{"compound": "C14H9IN2", "space_group": "P-1, triclinic", "method": "r²SCAN+rVV10 shifted to the HSE06 gap", "Vd": 6.3}